Computed values

* amorphous InGaZnO4, Ga atom (bonded to 4 O; 3.28 Å from the defect) at interstitial H (charge -1; as H on metal; nearest metals Ga at 1.6 Å, Zn at 2.9 Å, Ga at 3.2 Å, In at 3.2 Å and Ga at 3.3 Å): LAK on r²SCAN geometries (remark: such values missed their lab check; a learned potential made the glass; usually not the lowest form at this charge) C_Q (e²qQ/h) of ⁷¹Ga 22.0 MHz
* wet chemical oxidation of the Si-Si bond in silicon (cluster model SiH₂(OH)-SiH(SiH₃)₂) by aqueous HO₂⁻, 1 M etchant, +3 explicit H2O, multi-step oxidation: B3LYP-D4/C-PCM (remark: this method missed its lab check) ΔG at 25 °C from the lower to the upper of the two points defining the ωB97M-V barrier 43.2 kJ mol⁻¹
* gaseous SiCl3(NHMe)⁻, doublet, anion of: trichloro(methylamino)silane: ωB97X-D3(BJ) minimum Si–Cl distance between central atom and ligand 2.146 Å, maximum centre-to-ligand Si–Cl distance 2.297 Å, Si–N distance 1.733 Å, smallest Cl–Si–Cl bond angle 97 °, ∠(Cl–Si–Cl)_max 159 °, smallest Cl–Si–N valence angle 92 °
* MoSi₂(001) surface (space group I4/mmm), outer planes as cut: Mo/Si/Si/Mo at depths of 0.0/1.3/2.6/3.9 Å, axes: 3.2 × 3.2 × 7.9 Å: rev-vdW-DF2 (remark: not checked against measurements) E_surf (at mid-range chemical potentials) 4.30 J/m², E_surf (Si-poor limit) 3.89 J/m², E_surf (Si-rich limit) 4.72 J/m²